compound	space group	functional	density of states within about 0.2 eV of the Fermi energy [states/eV per atom]	spin polarisation of the electronic states near the Fermi level [%]	largest single-site spin moment (m$_{max}$) [μ_B]
trigonal Ta$_{2}$MoO$_{6}$	P-31m	HSE	0.205	87.70	2.204